- NaLi₃NpO₅ (space group Cm): DFT (PBEsol) mean distance from Na to its 6 nearest neighbours 2.297 Å, mean distance from Li to its 6 nearest neighbours 2.222 Å